DFT results

bare TiN(100), reaction RuO4 → RuO3* + O* at a full inhibitor layer of 1,2,4-triazole (bound by triazole → C2H2N3* + ½ H2; 5.6 per nm²), less one molecule per cell,, 1.78 nm² cell | r2SCAN+rVV10 (remark: not checked against measurements; from a constrained structure, not a true saddle) | transition-state energy (relative to the separated reactants) -5.01 eV | activation barrier (from the adsorbed state) 0.55 eV | shift of the transition-state energy by the inhibitor (inhibited less uninhibited surface, each at its best site) 1.98 eV
clean (0001) surface of ruthenium, reaction [C4H9S]* + RuCpEt(CO)2 → Et* + [C4H9S]Ru(C5H5)(CO)2 (RuCpEt(CO)2 = dicarbonyl(cyclopentadienyl)(ethyl)ruthenium) at a full inhibitor layer of butanethiol (bound by BuSH → C4H9S* + ½ H2; 5.7 per nm²), 1.57 nm² cell | r2SCAN+rVV10 (remark: not checked against measurements; from a constrained structure, not a true saddle) | transition-state energy (relative to the separated reactants) 5.29 eV | activation barrier (from the adsorbed state) 5.70 eV
a-Si<sub>3</sub>N<sub>4</sub> with 4.3 NH<sub>2</sub>/nm² and 4.3 NH/nm², reaction [C5H9O2]* + HfCp(NMe2)3 → NMe2* + [C5H9O2]Hf(C5H5)(NMe2)2 (HfCp(NMe2)3 = (cyclopentadienyl)tris(dimethylamido)hafnium) at a full inhibitor layer of pivalic acid (bound by tBuCOOH + NH2* → C5H9O2* + NH3; 3.4 per nm²), less one molecule per cell,, 1.16 nm² cell | ωB97M-V//r2SCAN+rVV10 (remark: not checked against measurements; from a constrained structure, not a true saddle; its edge-sharing tetrahedra may be unusually reactive; one patch of a glass that a learned potential made; the slab has a lower form) | transition-state energy (relative to the separated reactants) 3.28 eV | activation barrier (from the adsorbed state) 4.20 eV
clean (110) surface of molybdenum, reaction Mo(CO)6 → Mo(CO)5* + CO* at a full inhibitor layer of 1,2,4-triazole (bound by triazole → C2H3N3*; 2.6 per nm²), 1.54 nm² cell | rev-vdW-DF2//r2SCAN+rVV10 (remark: not checked against measurements; the inhibitors move aside, over an unknown barrier; the top may be a constrained point on the way into the layer) | transition-state energy (relative to the separated reactants) -0.22 eV | shift of the transition-state energy by the inhibitor (inhibited less uninhibited surface, each at its best site) 4.40 eV
clean (110) surface of tungsten, reaction HfCp(NMe2)3 → Hf(C5H5)(NMe2)2* + NMe2* (HfCp(NMe2)3 = (cyclopentadienyl)tris(dimethylamido)hafnium) at a full inhibitor layer of bis(dimethylamino)dimethylsilane (bound by SiMe2(NMe2)2 → SiC4H12N* + C2H6N*; 1.3 per nm²), 1.48 nm² cell | optB88-vdW//r2SCAN+rVV10 (remark: not checked against measurements; an unconfirmed saddle; the inhibitors move aside, over an unknown barrier) | transition-state energy (relative to the separated reactants) 2.11 eV | activation barrier (from the adsorbed state) 3.01 eV | shift of the transition-state energy by the inhibitor (inhibited less uninhibited surface, each at its best site) 4.34 eV
amorphous SiO2 with 4.1 OH per nm², reaction Ru(tmm)(CO)3 → Ru(tmm)(CO)2* + CO (Ru(tmm)(CO)3 = tricarbonyl(trimethylenemethane)ruthenium) at a full inhibitor layer of methanesulfonic acid (bound by MeSO3H + OH* → CH3SO3* + H2O; 3.4 per nm²), less one molecule per cell,, 1.45 nm² cell | optB88-vdW//r2SCAN+rVV10 (remark: not checked against measurements; one patch of a glass that a learned potential made; the slab has a lower form) | transition-state energy (relative to the separated reactants) 0.82 eV | activation barrier (from the adsorbed state) 1.88 eV | shift of the transition-state energy by the inhibitor (inhibited less uninhibited surface, each at its best site) 0.11 eV
amorphous HfO2 with 6.7 OH per nm², reaction O-H* + Hf(MeCp)2Me(OMe) → O-Hf(MeCp)2Me* + MeOH (Hf(MeCp)2Me(OMe) = methoxo(methyl)bis(methylcyclopentadienyl)hafnium) at a full inhibitor layer of bis(dimethylamino)dimethylsilane (bound by SiMe2(NMe2)2 + H* → SiC4H12N* + C2H7N; 1.7 per nm²), 1.19 nm² cell | r2SCAN+rVV10 (remark: not checked against measurements; a surface atom is drawn up, over an unknown barrier; from a constrained structure, not a true saddle; one patch of a glass that a learned potential made) | transition-state energy (relative to the separated reactants) 1.18 eV | activation barrier (from the adsorbed state) 1.89 eV | shift of the transition-state energy by the inhibitor (inhibited less uninhibited surface, each at its best site) 1.89 eV
amorphous Al<sub>2</sub>O<sub>3</sub> surface with an OH density of 7.2 nm⁻², reaction O-H* + WF6 → O-WF5* + HF at a full inhibitor layer of acetic acid (bound by AcOH + OH* → C2H3O2* + H2O; 5.4 per nm²), less one molecule per cell,, 1.11 nm² cell | HSE06-D3(BJ)//r2SCAN+rVV10 (remark: not checked against measurements; one patch of a glass that a learned potential made; the reference layer relaxed to a lower form; the slab has a lower form) | transition-state energy (relative to the separated reactants) 1.28 eV | activation barrier (from the adsorbed state) 1.86 eV | shift of the transition-state energy by the inhibitor (inhibited less uninhibited surface, each at its best site) 1.98 eV | reaction energy (from the separated reactants to the adsorbed products) 0.69 eV | reaction energy (from the separated reactants to the separated products) 0.21 eV
bare Cu(111), reaction [C2H3O2]* + Hf(NMe2)4 → NMe2* + [C2H3O2]Hf(NMe2)3* (Hf(NMe2)4 = tetrakis(dimethylamido)hafnium) at a full inhibitor layer of acetic acid (bound by AcOH → C2H3O2* + ½ H2; 6.7 per nm²), 1.48 nm² cell | rev-vdW-DF2//r2SCAN+rVV10 (remark: not checked against measurements; a lower path may exist; from a constrained structure, not a true saddle) | transition-state energy (relative to the separated reactants) 2.47 eV | activation barrier (from the adsorbed state) 2.93 eV
a-Si<sub>2</sub>N<sub>2</sub>O, reaction Si-N + HF → Si-F + H-N of one molecule with one Si-N bond, mean over 3 typical bonds | PBE0-D3(BJ) on r2SCAN+rVV10 geometries (remark: barely checked against measurements; a learned potential made the glass; probably about 0.2 eV too low, to judge by coupled cluster on molecules; many such bonds gave no path; at some sites the attacked bond doesn't fully break) | transition-state energy (relative to the free gas and the empty glass) 1.53 eV | activation barrier (from the molecule's lowest state beside the bond) 1.86 eV
amorphous SiBCN with 8 at.% H (Si<sub>28</sub>B<sub>24</sub>N<sub>54</sub>C<sub>8</sub>H<sub>10</sub> model), reaction B-C + H2 → B-H + H-C of one molecule with one B-C bond, at one 1.42 Å bond picked for a low product, with the attacked B bonded to 1 N and 1 C, and the leaving C to 1 B and 2 Si at angles of 117° and 125° to the bond | PBE0-D3(BJ) on r2SCAN+rVV10 geometries (remark: barely checked against measurements; the glass is a bond-switching model; other bonds change too; this glass's gap and easiest reactions may be those of defects; probably about 0.2 eV too low, to judge by coupled cluster on molecules; the attacked bond doesn't fully break) | transition-state energy (relative to the free gas and the empty glass) 1.20 eV | activation barrier (from the molecule's lowest state beside the bond) 1.41 eV